[DFT-r2SCAN] Co5Ir [No. 12]: states at the Fermi level per eV per atom of its element (Co 3d) = 0.82, states at the Fermi level per eV per atom of its element (Ir 5d) = 0.58
[r2SCAN+rVV10 shifted to the HSE06 gap] Sn4GeTe5 [I4]: refractive index at long wavelengths = 6.61, electronic permittivity = 43.8, refractive index at 589 nm = 3.66, birefringence at long wavelengths = 0.989, birefringence at 589 nm = 1.990, onset of direct absorption at 1 per μm = 0.63 eV
[DFT-r2SCAN] Ba6Ag3O [Cmc21]: resistivity times mean free path along worst axis = 58.6 ×10⁻¹⁶ Ω m²
[DFT-r2SCAN] AuIn2 [No. 12]: mean Bader charge (Au) = -0.97 e, mean Bader charge (In) = 0.48 e
[DFT-r2SCAN] PrFe4B4 [No. 86]: resistivity times mean free path along worst axis = 50.8 ×10⁻¹⁶ Ω m²
[DFT-r2SCAN] Ti3Mn [No. 63]: wavelength (dip in reflectance) = 450 nm, reflectance (dip in reflectance) = 44 %
[r2SCAN+rVV10] MnGaSe3 [No. 12]: energy above hull = 90 meV/atom, cohesive energy = 3.57 eV/atom, density = 5.01 g/cm³
[DFT-r2SCAN] Na2NpO3 [No. 12]: hole mass (along a) = 21 m_e
[DFT-r2SCAN] PbBe2(PO4)2 [No. 14]: shear modulus = 43.1 GPa, Young's modulus = 109 GPa, Poisson ratio = 0.26, density = 4.48 g/cm³, hydrostatic bulk modulus = 66.4 GPa, universal anisotropy index = 1.5 [measured: density 4.504 g/cm³ (hurlbutite type, calculated from X-ray cell, X-ray diffraction)]
[DFT-r2SCAN] RbSnO(AsO4) [No. 33]: electron mass (along c) = 0.37 m_e, electron mass (along b) = 0.40 m_e, electron mass (along a) = 0.42 m_e
[DFT-r2SCAN] NaYGe2O6 [No. 15]: r2SCAN gap without the coupling = 4.32 eV
[r2SCAN+rVV10] Cs2SeS2 [No. 36]: calculated band gap = 1.41 eV
[DFT-r2SCAN] Gd4NS3Cl3 [No. 186]: electrons per atom (filled shells, S 3p) = 4.7, band centre from the valence band top (filled shells, S 3p) = -1.46 eV, electrons per atom (filled shells, Cl 3p) = 5.4, band centre from the valence band top (filled shells, Cl 3p) = -3.48 eV
[DFT-r2SCAN] Mg3PdCu2 [No. 164]: plasma frequency = 7.76 eV, rms Fermi velocity = 10.7 ×10⁵ m/s, resistivity times mean free path = 8.93 ×10⁻¹⁶ Ω m², lowest plasma frequency = 7.54 eV, highest plasma frequency = 7.87 eV, resistivity times mean free path along best axis = 8.69 ×10⁻¹⁶ Ω m²
[r2SCAN+U] Sr2UZrO6 [No. 14]: electron density of states mass = 2.3 m_e, effective density of conduction states at 300 K = 8.9e+19 per cm³, distance to the next conduction band of its spin = 0.09 eV, hole mass = 17 m_e, hole density of states mass = 9.6 m_e, effective density of valence states at 300 K = 7.5e+20 per cm³
[r2SCAN+rVV10 shifted to the HSE06 gap] CsMgCd3As3 [No. 25]: calculated onset above band gap = 0.08 eV, onset of direct absorption at 10 per μm = 2.09 eV, direct absorption at 589 nm = 10 per μm, efficiency of an ideal solar cell 0.5 μm thick by direct absorption = 30.2 %